First-principles data

1. La₂ZnCd₂Ga₂ in Cm: r²SCAN mean Zn–neighbor distance (2 nearest neighbors) 2.692 Å, mean Cd–neighbor distance (2 nearest neighbors) 2.748 Å
2. MAX-phase V₂GaC: LDA electronic density of states near the Fermi level (within about 0.4 eV) 0.581 states/eV per atom
3. AuAg in Imma, (001) surface, 14.2 Å film: r²SCAN workfunction 4.69 eV
4. Heusler TaCo₂Ga(110) slab, 6.2 Å film: r²SCAN net spin moment 0.25 μB per atom
5. Cr3Al4 in I4/mmm, (100) surface, 7.5 Å film: r²SCAN (remark: doubtful) electronic density of states near the Fermi level (within about 0.2 eV) 0.495 states/eV per atom, spin polarization around the Fermi energy -12.32 %, maximum local spin moment 3.790 μB
6. Zn2SSe in Pmc21: HSE12s theoretical widest gap in the density of states around E_F 2.812 eV, theoretical energy gap between occupied and unoccupied states 2.812 eV
7. TaSnS2Se2 in P-3m1, Br substituting for S, 1 in 8: rev-vdW-DF2 ΔE_sub 0.22 eV
8. In2V2O7 in C2/m, (110) surface, 5.1 Å film: r²SCAN (remark: doubtful) surface energy σ 1.03 J/m²
9. B20 PtAl in P213: r²SCAN electronic density of states near the Fermi level (within about 0.2 eV) 0.197 states/eV per atom
10. Sr₉CaSi₆ in C2/m, neutral Sr-site vacancy (site 2 of 3), 32-atom cell: PBEsol electronic density of states near the Fermi level (within about 0.4 eV) 0.640 states/eV per atom
11. V₃C(100) slab in Pmmn, 10.4 Å film: PBEsol surface energy σ 2.94 J/m²
12. Nb₂TiVO₈(010) slab in Imm2, 10.0 Å film: PBEsol (remark: doubtful: a label or description may not fit the structure that was computed) workfunction 4.54 eV